DFT results

LaRhGa₆ [P4/mmm] by r2SCAN meta-GGA → mean atomic volume 18.7 Å3/atom
Ti₂Ir₉Zn [P4/mmm] by r2SCAN meta-GGA → bare intraband plasma frequency ħω_p 5.20 eV, minimum unscreened plasma energy over polarizations 4.54 eV, absorptance averaged over the solar spectrum in the opaque limit 33 %, fraction of daylight transmitted by a 10-nm-thick film 10 %, hyperbolic bandwidth 0.00 eV, mean interband ε″ (800–2500 nm) 54
SeF₄ [P2₁2₁2₁] by r2SCAN with spin–orbit coupling → SOC-induced valence-band spin splitting 0.00 meV, CB spin splitting 49 meV
La₃Mg₄Si₄ [Immm] by r2SCAN meta-GGA → Re(ε) at 633 nm 8.4, ε″(633 nm) 14
NiZn₂In [Cmcm] by r2SCAN meta-GGA → minimum Ni–Zn interatomic distance 2.48 Å, minimum Ni–In interatomic distance 2.58 Å
HfNiRhSn [F4̄3m] by r2SCAN meta-GGA → mean Bader effective charge QB of Hf 1.65 e, mean Bader effective charge QB of Ni -0.52 e, mean Bader effective charge QB of Rh -1.25 e, mean Bader effective charge QB of Sn 0.13 e
Ba7Ca2Mn5O20 [R-3m] by r2SCAN+U → electron effective mass in the ab plane 2.8 m_0
Y3IrGa3 [C2/m] by r2SCAN meta-GGA → bare intraband plasma frequency ħω_p 2.34 eV, minimum unscreened plasma energy over polarizations 1.71 eV, lowest plasmon energy 13.99 eV, absorptance averaged over the solar spectrum in the opaque limit 49 %, fraction of daylight transmitted by a 10-nm-thick film 31 %, hyperbolic bandwidth 0.00 eV
NbW2Se4S2 [R3m] by HSE06 hybrid DFT → maximum magnitude of the atomic-sphere moment μ(Nb) 0.42 Bohr magnetons
NiAuAl₄ [P4/mmm] by r2SCAN meta-GGA → reflection dip wavelength λ_dip 520 nm, R_min at the reflectivity dip 23 %
SrIn₂Sn₃ [C2/c] by r2SCAN meta-GGA → enthalpy of formation -0.22 eV/atom
ZnGe₂Br₆ [C2/c] by r2SCAN+rVV10 → effective electron mass in the c direction 0.17 m_0, conduction-band effective mass along the bc-plane normal 8.9 m_0, electron m* (∥ b) 27 m_0
In₃Ga₄Sn₂ [P1̄] by r2SCAN meta-GGA → bare plasma frequency ωpl 6.27 eV, vF,rms 9.72 ×10⁵ m/s, ρ·λ 13.1 ×10⁻¹⁶ Ω m², minimum plasma frequency 5.07 eV, largest principal value of ωp 7.55 eV, ρ × λ (best axis) 9.53 ×10⁻¹⁶ Ω m²
CsPrZnTe3 [Cmcm] by r2SCAN+rVV10 → barycentre of the filled part of the Te 5s band referenced to the valence band edge Ev -10.40 eV, number of 5p electrons per tellurium atom in filled states 4.8, barycentre of the filled part of the Te 5p band referenced to the valence band edge Ev -1.71 eV
ordered CaW₀.₅Mo₀.₅O₃ [P2₁/c] by r2SCAN+U → enthalpy of formation -2.69 eV/atom
La₂Ru₃Al [P6₃/mmc] by r2SCAN meta-GGA → CIELAB lightness L* 83, color coordinate a* -1, CIELAB yellow-blue coordinate b* 4, colour coordinate C* (CIELAB) 4